HSE06 run on Bi₆Sb₄SeS in C2/m finished: enthalpy of formation = 0.02 eV/atom
HSE06 run on Zr₂V₃Ir in P6₃/mmc, neutral antisite vanadium on the Ir sublattice, 36-atom supercell, referenced to the pure elements (remark: doubtful: it includes the strain energy of another functional's geometry) finished: ΔEf = 2.99 eV
HSE06 run on MgBi₂O₄ (010) surface in C2/m, 5.0 Å slab finished: electron affinity (EA) = 3.09 eV
HSE06 run on YAgS₂ in P3m1, Zn_Ag, 1 out of 9 finished: calculated width of the largest electronic gap close to EF = 3.103 eV, calculated HOMO-LUMO gap = 0.000 eV
HSE06 run on NiSn₃ (0001) surface in P6₃/m, 4.0 Å slab (remark: doubtful: it includes the strain energy of another functional's geometry) finished: surface energy σ = 0.61 J/m^2
HSE06 run on In3NP2 in I-4m2, Te substituting for P, 1 in 10 finished: calculated HOMO-LUMO gap = 0.000 eV
r²SCAN run on Sc₂Fe₃Al in P6₃/mmc, Ta_Sc, 1 out of 12 finished: lattice parameter a = 5.055 Å, c = 8.195 Å, doped-site bond distance d_avg, averaged over the 16 nearest neighbours = 2.956 Å, relative change in volume per atom = -1.254 %
r²SCAN run on Ti₃AuH₃ in Pm3̄n, Bi_Ti, 1 out of 12 finished: doped-site bond distance d_avg, averaged over the 4 nearest neighbours = 2.741 Å, relative change in volume per atom = 4.362 %